r2SCAN-D4//ωB97X-D3(BJ) gives the gas-phase dissociative electron attachment e⁻ + ScCl2(SMe) → ScCl(SMe) + Cl⁻ (remark: not checked against measurements) a thermochemical threshold at 0 K of 1.83 eV.
PBE0-D3(BJ)//ωB97X-D3(BJ) gives the EI fragmentation CoF₂(OH) + e⁻ → [OH]⁺ + CoF₂ + 2e⁻ (gas phase) (remark: not checked against measurements) a thermochemical threshold at 0 K of 15.07 eV.
CCSD(T)//ωB97X-D3(BJ) predicts that the gas-phase dissociative ionization e⁻ + SiFI2 → SiI2⁺ + F + 2 e⁻ (remark: not checked against measurements) has a thermochemical threshold at 0 K of 13.36 eV.
ωB97M-V//ωB97X-D3(BJ) gives the gas-phase dissociative ionization e⁻ + RuCpMe → RuCp⁺ + CH3 + 2 e⁻ (remark: not checked against measurements) a thermochemical threshold at 0 K of 8.62 eV.
ωB97M-V//ωB97X-D3(BJ) gives the gas-phase ion-pair formation e⁻ + MeSH → CH2SH⁺ + H⁻ + e⁻ (parent molecule: methanethiol) (remark: not checked against measurements) a thermochemical threshold at 0 K of 10.76 eV.
ωB97M-V//ωB97X-D3(BJ) predicts that the dissociative (e,2e) reaction of gas-phase TiClBr₂ leading to neutral TiBr₂ and the Cl⁺ ion (remark: not checked against measurements) has a thermochemical threshold at 0 K of 17.29 eV.
PBE0-D3(BJ)//ωB97X-D3(BJ) gives the gas-phase dissociative electron attachment e⁻ + Al(MeCp)Me2 → AlMe2⁻ + MeCp (remark: not checked against measurements) a thermochemical threshold at 0 K of 2.48 eV.
CCSD(T)//ωB97X-D3(BJ) gives the gas-phase ion-pair formation e⁻ + TaCl2(OEt) → TaCl2⁻ + OEt⁺ (rearranged) + e⁻ (remark: not checked against measurements; a ground state's spin is unsure) a thermochemical threshold at 0 K of 9.91 eV.
PBE0-D3(BJ)//ωB97X-D3(BJ) predicts that dissociative electron capture by gaseous InH₂ to give InH + H⁻ (remark: not checked against measurements) has a thermochemical threshold at 0 K of 0.84 eV.
B2GP-PLYP-D3(BJ)//ωB97X-D3(BJ) gives the gas-phase dissociative electron attachment e⁻ + AlCl2(OSiMe3) → AlCl2⁻ + OSiMe3 (remark: not checked against measurements) a thermochemical threshold at 0 K of 3.54 eV.
B2GP-PLYP-D3(BJ)//ωB97X-D3(BJ) predicts that the gas-phase dissociative ionization e⁻ + Ta(O)H(OiPr)2 → TaO(OiPr)2⁺ + H + 2 e⁻ (remark: not checked against measurements) has a thermochemical threshold at 0 K of 10.31 eV.
B2GP-PLYP-D3(BJ)//ωB97X-D3(BJ) predicts that the dissociative (e,2e) reaction of gas-phase CHCl leading to neutral CCl and the H⁺ ion (remark: this method's mean absolute error is over its lab check's limit; a ground state's spin is unsure) has a thermochemical threshold at 0 K of 16.83 eV.
ωB97M-V//ωB97X-D3(BJ) gives the gas-phase DEA reaction SiHBrI₂ + e⁻ → SiHI₂⁻ + Br (remark: not checked against measurements) a thermochemical threshold at 0 K of 0.85 eV.
CCSD(T)//ωB97X-D3(BJ) gives the gas-phase electron-impact dissociative ionization e + Ru(CO)(PH₃) → Ru(CO)⁺ + PH₃ + 2e (remark: not checked against measurements; a ground state's spin is unsure) a thermochemical threshold at 0 K of 8.81 eV.
ωB97M-V//ωB97X-D3(BJ) predicts that the gas-phase dissociative ionization e⁻ + Si(OMe)3(OAc) → Si(OMe)3 + OAc⁺ (rearranged) + 2 e⁻ (remark: not checked against measurements) has a thermochemical threshold at 0 K of 13.16 eV.
CCSD(T)//ωB97X-D3(BJ) predicts that the gas-phase dissociative ionization e⁻ + MoI3 → MoI2 + I⁺ + 2 e⁻ (remark: not checked against measurements; includes a large, rough spin-orbit shift) has a thermochemical threshold at 0 K of 12.82 eV.
r2SCAN-D4//ωB97X-D3(BJ) predicts that the gas-phase dissociative ionization e⁻ + IrCp(CO)(NMe3) → Ir(CO)(NMe3) + Cp⁺ + 2 e⁻ (remark: not checked against measurements) has a thermochemical threshold at 0 K of 11.08 eV.
PBE0-D3(BJ)//ωB97X-D3(BJ) gives the gas-phase dissociative electron attachment e⁻ + SnHEt2 → SnEt2 + H⁻ (remark: not checked against measurements) a thermochemical threshold at 0 K of 1.39 eV.
B2GP-PLYP-D3(BJ)//ωB97X-D3(BJ) gives the AlH₂⁻ + NH₃⁺ ion-pair channel of gas-phase AlH₂(NH₃) under electron impact (remark: not checked against measurements) a thermochemical threshold at 0 K of 10.07 eV.
B2GP-PLYP-D3(BJ)//ωB97X-D3(BJ) predicts that the gas-phase electron–Al(GeH₃)Cl₂ collision process yielding the Al(GeH₃)Cl⁺ fragment ion, a neutral Cl atom and 2 free electrons (remark: not checked against measurements) has a thermochemical threshold at 0 K of 11.67 eV.
r2SCAN-D4//ωB97X-D3(BJ) predicts that the dissociative (e,2e) reaction of gas-phase RuI₂(CO) leading to neutral RuI(CO) and the I⁺ ion (remark: not checked against measurements; includes a large, rough spin-orbit shift; a ground state's spin is unsure) has a thermochemical threshold at 0 K of 13.10 eV.
PBE0-D3(BJ)//ωB97X-D3(BJ) gives the gas-phase electron–IrO₂Br₂ collision process yielding the IrOBr₂⁺ fragment ion, a neutral O atom and 2 free electrons (remark: not checked against measurements) a thermochemical threshold at 0 K of 12.49 eV.
CCSD(T)//ωB97X-D3(BJ) predicts that the gas-phase dissociative ionization e⁻ + SiMe3(nPr) → SiMe3 + nPr⁺ (rearranged) + 2 e⁻ (remark: not checked against measurements) has a thermochemical threshold at 0 K of 11.10 eV.
CCSD(T)//ωB97X-D3(BJ) predicts that the dissociative (e,2e) reaction of gas-phase HfF₂Cl leading to neutral HfFCl and the F⁺ ion (remark: not checked against measurements; spin-contaminated) has a thermochemical threshold at 0 K of 24.06 eV.